{"formula": "Ti₆NbMoC₄", "sg": "R3m, No. 160", "xc": "HLE17", "average DOS within approximately ±0.4 eV of the Fermi level [states/eV per atom]": 0.826}